crystal  space group  method  result
Ca3LaMn2Ir2O12  #1  r²SCAN+U  ρλ product along the least favorable axis 133 ×10⁻¹⁶ Ω m²; transport spin polarization 100 %
AcAlIO6  #149  r2SCAN  ρλ product along the least favorable axis 289 ×10⁻¹⁶ Ω m²; transport spin polarization -66 %
Sc2Co3Zn  #166  r2SCAN  ρλ product along the least favorable axis 14.4 ×10⁻¹⁶ Ω m²; transport spin polarization 49 %
ordered MgIn0.5Al0.5  #166  r2SCAN  ρλ product along the least favorable axis 9.99 ×10⁻¹⁶ Ω m²
Ba3Sr2In4  #164  r2SCAN  ρλ product along the least favorable axis 30.4 ×10⁻¹⁶ Ω m²
Y3Si  #62  r2SCAN  ρλ product along the least favorable axis 93.7 ×10⁻¹⁶ Ω m²; transport spin polarization 22 %
ordered Ba0.5Ca0.5Ag  #123  r2SCAN  ρλ product along the least favorable axis 15.5 ×10⁻¹⁶ Ω m²
BaAg2Au  #160  r2SCAN  ρλ product along the least favorable axis 47.9 ×10⁻¹⁶ Ω m²
Ba2CaPt4Ga3  P-4m2  r2SCAN  ρλ product along the least favorable axis 27.6 ×10⁻¹⁶ Ω m²
NbVAl2  #139  r2SCAN  ρλ product along the least favorable axis 20.3 ×10⁻¹⁶ Ω m²
Zr5Ru4Ga  #123  r2SCAN  ρλ product along the least favorable axis 25.0 ×10⁻¹⁶ Ω m²
SrY2Zn3  #123  r2SCAN  ρλ product along the least favorable axis 33.9 ×10⁻¹⁶ Ω m²
Sr3CuIn3  #12  r2SCAN  ρλ product along the least favorable axis 71.2 ×10⁻¹⁶ Ω m²
La2Au3Zn5  #72  r2SCAN  ρλ product along the least favorable axis 25.4 ×10⁻¹⁶ Ω m²
MgScTa2N4  #10  r2SCAN  ρλ product along the least favorable axis 20.4 ×10⁻¹⁶ Ω m²
Sc3Co7Ga2  #166  r2SCAN  ρλ product along the least favorable axis 26.2 ×10⁻¹⁶ Ω m²
Ca2TiPt4Si3  P-4m2  r2SCAN  ρλ product along the least favorable axis 30.1 ×10⁻¹⁶ Ω m²
Zr5Ga3S  P63/mcm  r2SCAN  ρλ product along the least favorable axis 31.9 ×10⁻¹⁶ Ω m²
Na3Mn3CrSe8  #166  r2SCAN  ρλ product along the least favorable axis 115 ×10⁻¹⁶ Ω m²; transport spin polarization 100 %
V13Fe2  #2  r2SCAN  ρλ product along the least favorable axis 10.8 ×10⁻¹⁶ Ω m²; transport spin polarization 39 %
V5Mo2Al  I4/mmm  r2SCAN  ρλ product along the least favorable axis 10.5 ×10⁻¹⁶ Ω m²
Ti2Cr3Si  #194  r2SCAN  ρλ product along the least favorable axis 11.3 ×10⁻¹⁶ Ω m²
SbSe2  #166  r²SCAN+rVV10  ρλ product along the least favorable axis 54.5 ×10⁻¹⁶ Ω m²
TaRh6Ga5  #65  r2SCAN  ρλ product along the least favorable axis 50.8 ×10⁻¹⁶ Ω m²